Crystal	Space group	Case	Functional	Remark	Result
orthorhombic magnesium germanium nitride	-	neutral N monovacancy (V_N), Wyckoff position 4a at (0.1, 0.14, 0.41), N-rich limit	r²SCAN	-	unrelaxed formation energy 3.79 eV; change of net moment 1 μB
(Ag0.125Cu0.875)2CdSiS4	Pmn2_1, no. 31	statistically disordered mixed crystal	r²SCAN	-	formation energy -0.63 eV/atom
Ti5Si3 (pentatitanium trisilicide)	I4/mcm, no. 140	(110) surface, top layer a half-occupied layer of Si, then 2 Ti and, on the other side, top layer a half-occupied layer of Si, then Ti4Si2	r²SCAN	-	mean surface energy 2.29 J/m²; mean tensile surface stress averaged over directions 1.3 N/m
GaSeCl	Pmn2_1, no. 31	-	r²SCAN+rVV10	-	layer spacing in the crystal 7.46 Å; shortest contact between layers 3.62 Å
SrCa8Sb6(10-10)	R-3, no. 148	top layer SrCa8Sb6, then SrCa8Sb6	r²SCAN+rVV10	-	outer atoms move out from slab middle (Sb) 0.08 Å; outer atoms move out from slab middle (Sr) -0.23 Å
ZnInGaO4 (IGZO)	R3m, no. 160	Ga-site Nb (Nb_Ga)	DD-RSH-CAM	further charges may be stable	transition level above valence band (+2/+1) 3.80 eV; transition level below conduction band (+2/+1) 0.67 eV
Se2S	C2, no. 5	S-site P (P_S)	HSE	-	transition level above valence band (0/-1) 1.00 eV; transition level below conduction band (0/-1) 1.05 eV
LiVO2(TeO3)	P2_12_12_1, no. 19	O monovacancy (v_O), at (0.18, 0.68, 0.08) on Wyckoff site 4a, growth optimized to form this defect	r²SCAN with HSE06 band edges	further charges may be stable	formation energy with Fermi level at valence band top (charge +2) -3.85 eV; formation energy with Fermi level at valence band top (charge +1) -1.57 eV; formation energy with Fermi level at valence band top (charge 0) 1.91 eV
zircon-type ZrSiO4	-	diffusion of the N_O-V_O complex, q=+1	CCSD(T) embedded in RPA+	In r2SCAN a form with the empty site further from the guest, or the host further rearranged, lies up to 0.5 eV below the lowest compact form; The r2SCAN search in 96 sites also met a path whose top is at only about 1.8 eV; this method missed its lab check	migration barrier (along [1 0 0]) 2.22 eV
Sr2CuInO3S(100)	P4/nmm, no. 129	top layer Sr2CuInO3S, then Sr2CuInO3S	r²SCAN	-	empty surface states below conduction bottom 0.76 eV; tensile surface stress averaged over directions 0.6 N/m
Sr3In4Pb(100)	Cmcm, no. 63	top layer Sr3In4Pb, then Sr3In4Pb	r²SCAN	-	work function 3.49 eV
Cu2PuBr8	C2/m, no. 12	-	HSE	-	calculated layer band gap 1.50 eV
diamond-cubic germanium	Fd-3m, no. 227	S–Al defect pair (S_Ge–Al_Ge)	HSE	-	transition level above valence band (+1/0) 0.53 eV; transition level below conduction band (+1/0) 0.22 eV; transition level above valence band (0/-1) 0.61 eV; transition level below conduction band (0/-1) 0.14 eV
ilmenite-type magnesium metagermanate	R-3, no. 148	Mg-site Fe (Fe_Mg)	HSE	-	transition level above valence band (+2/+1) 0.17 eV; transition level below conduction band (+2/+1) 5.77 eV; transition level above valence band (+1/0) 3.08 eV; transition level below conduction band (+1/0) 2.86 eV
zinc orthosilicate-I(10-11)	-	top layer O (out of 3 O), then Zn, Si, O, Zn (out of ZnO) and 2 O, from the bulk band edges	r²SCAN	-	electron affinity 4.39 eV
Ni2V2O7 (nickel(II) pyrovanadate)	C2/m, no. 12	(110) surface, top layer O, then O and Ni	r²SCAN+U	-	outer atoms move out from slab middle (O) 0.08 Å